Simulation summary

Within DFT (r2SCAN), an O atom (bonded to 2 In, 1 Ga and 1 Zn; 2.70 Å from the defect) at an O vacancy holding one H (charge -1; as H on metal; the missing O was bonded to 2 Ga and 1 Zn; nearest metals Zn at 1.4 Å, Ga at 1.4 Å, Ga at 2.0 Å, Zn at 3.4 Å and Zn at 3.7 Å) in amorphous InGaZnO4 (cooled at 3 K/ps) (remark: such values missed their lab check; a learned potential made the glass; it may ionize in a larger cell; metals trap two of the electrons, and in HSE06 such forms are almost never as stable as charge +1) is found to have a quadrupole coupling C_Q of ¹⁷O of 2.51 MHz and a field-gradient asymmetry η of 0.67.